Computed values

one vanadium atom on an unsupported InSe monolayer with one selenium vacancy on the upper side by rev-vdW-DF2 on r2SCAN+rVV10 geometries (remark: not checked against measurements; a trap on the path costs more to leave; from below, a trap on the path costs more to leave; leaving the opening costs more) => penetration barrier from above, relative to the landing site 0.37 eV, penetration barrier from below, relative to the landing site 0.30 eV